Computed values

## half-Heusler PtYSb
r2SCAN+rVV10 results
calculated density: 9.55 g/cm^3
energy relative to the most stable decomposition products: -163 meV per atom
cohesive energy per atom: 5.76 eV/atom

## CaLaNiTaO6 [Pc]
r2SCAN+U results
calculated density: 6.97 g/cm^3
energy relative to the most stable decomposition products: -8 meV per atom

## GaNi2Ge [P21]
r2SCAN meta-GGA results
calculated density: 8.71 g/cm^3
cohesive energy per atom: 4.28 eV/atom
total density of states (TDOS) at EF: 0.418 per eV per atom

## VBO4 [I-4]
r2SCAN+rVV10 results
calculated density: 2.63 g/cm^3
energy relative to the most stable decomposition products: 36 meV per atom
cohesive energy per atom: 6.24 eV/atom

## InIrCa4 [P-1]
r2SCAN meta-GGA results
calculated density: 4.36 g/cm^3
energy relative to the most stable decomposition products: -14 meV per atom
cohesive energy per atom: 3.41 eV/atom
total density of states (TDOS) at EF: 0.41 per eV per atom

## VRuSi [Pnma]
r2SCAN meta-GGA results
calculated density: 7.30 g/cm^3
energy relative to the most stable decomposition products: 83 meV per atom
cohesive energy per atom: 5.77 eV/atom
total density of states (TDOS) at EF: 0.42 per eV per atom

## TaCuAg2Te4 [P-42m]
r2SCAN meta-GGA results
calculated density: 6.51 g/cm^3
energy relative to the most stable decomposition products: -6 meV per atom
cohesive energy per atom: 3.62 eV/atom

## IrZr5Te3 [C2/m]
r2SCAN meta-GGA results
calculated density: 7.96 g/cm^3
energy relative to the most stable decomposition products: 58 meV per atom
cohesive energy per atom: 5.60 eV/atom
total density of states (TDOS) at EF: 0.75 per eV per atom

## Ir3Sr2O9 [Cmcm]
SCAN results
calculated density: 8.29 g/cm^3

## In2AsP [I-42d]
r2SCAN+rVV10 results
calculated density: 5.20 g/cm^3
energy relative to the most stable decomposition products: 2 meV per atom
cohesive energy per atom: 3.33 eV/atom

## MoBiO4Cl [C2/m]
r2SCAN+D4 results
calculated density: 5.97 g/cm^3
energy relative to the most stable decomposition products: 69 meV per atom

## Hf8Tl3Pb3B4Bi2 [P-6m2]
r2SCAN+rVV10 results
calculated density: 12.00 g/cm^3
energy relative to the most stable decomposition products: 15 meV per atom
cohesive energy per atom: 5.47 eV/atom
total density of states (TDOS) at EF: 0.31 per eV per atom

## InZr3 [Pmma]
r2SCAN meta-GGA results
calculated density: 7.20 g/cm^3
energy relative to the most stable decomposition products: 34 meV per atom
cohesive energy per atom: 5.13 eV/atom
total density of states (TDOS) at EF: 0.87 per eV per atom

## Sc9Sn2N8 [P-3m1]
r2SCAN+rVV10 results
calculated density: 4.99 g/cm^3
energy relative to the most stable decomposition products: 31 meV per atom
cohesive energy per atom: 6.33 eV/atom
total density of states (TDOS) at EF: 0.21 per eV per atom

## Hg2Ag2SiS5 [P-4]
r2SCAN meta-GGA results
calculated density: 5.78 g/cm^3
energy relative to the most stable decomposition products: 33 meV per atom
cohesive energy per atom: 2.95 eV/atom

## Ti10O19 [C2/m]
r2SCAN meta-GGA results
calculated density: 3.99 g/cm^3
energy relative to the most stable decomposition products: 10 meV per atom
cohesive energy per atom: 6.77 eV/atom
total density of states (TDOS) at EF: 0.14 per eV per atom
measured: Ti10O19 (phase not stated): cohesive energy = 6.5508 eV per atom (0 K)

## CsTa16Si4Te16 [P422]
r2SCAN+rVV10 results
calculated density: 8.22 g/cm^3
energy relative to the most stable decomposition products: 8 meV per atom
cohesive energy per atom: 5.84 eV/atom
total density of states (TDOS) at EF: 0.11 per eV per atom

## OsRu2MgGeSi3 [P-1]
r2SCAN meta-GGA results
calculated density: 8.24 g/cm^3
energy relative to the most stable decomposition products: 37 meV per atom
cohesive energy per atom: 5.50 eV/atom
total density of states (TDOS) at EF: 0.01 per eV per atom

## Ga2ZnP2S [Pmn21]
r2SCAN meta-GGA results
calculated density: 4.12 g/cm^3
energy relative to the most stable decomposition products: 19 meV per atom
cohesive energy per atom: 3.47 eV/atom

## TaGaCd2N4 [I-42m]
r2SCAN meta-GGA results
calculated density: 7.82 g/cm^3
energy relative to the most stable decomposition products: 176 meV per atom
cohesive energy per atom: 4.43 eV/atom

## Zn4Cu2Pt12Ir9 [P-31m]
DFT-LDA results
calculated density: 19.73 g/cm^3
energy relative to the most stable decomposition products: 53 meV per atom
total density of states (TDOS) at EF: 0.82 per eV per atom

## IrNiSi4 [P4/mmm]
r2SCAN meta-GGA results
calculated density: 7.11 g/cm^3
energy relative to the most stable decomposition products: 298 meV per atom
cohesive energy per atom: 5.25 eV/atom
total density of states (TDOS) at EF: 0.19 per eV per atom

## Re2WBa2O12 [P-1]
r2SCAN meta-GGA results
calculated density: 5.49 g/cm^3
energy relative to the most stable decomposition products: 35 meV per atom
cohesive energy per atom: 6.01 eV/atom

## CaNi2O2 [I41/amd]
r2SCAN meta-GGA results
calculated density: 4.87 g/cm^3
energy relative to the most stable decomposition products: 303 meV per atom
cohesive energy per atom: 4.87 eV/atom
total density of states (TDOS) at EF: 0.25 per eV per atom

## CeMgSc4Nb6O24 [P-1]
r2SCAN meta-GGA results
calculated density: 5.01 g/cm^3
energy relative to the most stable decomposition products: 25 meV per atom
cohesive energy per atom: 6.84 eV/atom

## SnPd6La [P4/mmm]
r2SCAN meta-GGA results
calculated density: 10.77 g/cm^3
energy relative to the most stable decomposition products: 33 meV per atom
cohesive energy per atom: 4.60 eV/atom
total density of states (TDOS) at EF: 0.21 per eV per atom

## Cr2Sc2Ba3As2O5 [I4/mmm]
r2SCAN meta-GGA results
calculated density: 5.52 g/cm^3
energy relative to the most stable decomposition products: -15 meV per atom
cohesive energy per atom: 5.43 eV/atom
total density of states (TDOS) at EF: 0.32 per eV per atom

## TaGe [P4/nmm]
r2SCAN meta-GGA results
calculated density: 12.58 g/cm^3
energy relative to the most stable decomposition products: 164 meV per atom
cohesive energy per atom: 6.09 eV/atom
total density of states (TDOS) at EF: 0.48 per eV per atom

## perovskite GaYO3 [Pnma]
r2SCAN meta-GGA results
calculated density: 6.24 g/cm^3
energy relative to the most stable decomposition products: 33 meV per atom

## Ce6UO12 [R-3]
r2SCAN meta-GGA results
calculated density: 7.04 g/cm^3
energy relative to the most stable decomposition products: -45 meV per atom
cohesive energy per atom: 7.11 eV/atom
total density of states (TDOS) at EF: 0.92 per eV per atom

## PdSrF6 [R-3]
r2SCAN meta-GGA results
calculated density: 4.22 g/cm^3
energy relative to the most stable decomposition products: 38 meV per atom
cohesive energy per atom: 3.92 eV/atom

## Rh7Ag24GdF48 [P-1]
r2SCAN meta-GGA results
calculated density: 6.50 g/cm^3
energy relative to the most stable decomposition products: 9 meV per atom
cohesive energy per atom: 3.49 eV/atom